DFT results

TiNbO4 [I-4m2] | DFT-PBEsol (remark: doubtful: it includes the strain energy of another functional's geometry) | enthalpy of formation: -2.78 eV per atom
ordered RuGe0.25Si0.75 [R3], +2% biaxial strain in the (0001) plane | DFT (r2SCAN) | calculated energy band gap: 0.21 eV
ordered Mg0.375Zn0.625O [Pm] | DFT-PBE (remark: doubtful: it includes the strain energy of another functional's geometry) | enthalpy of formation: -2.02 eV per atom
cubic Laves phase yttrium dialuminide | DFT (LDA) | mean atomic volume: 19.3 A^3/atom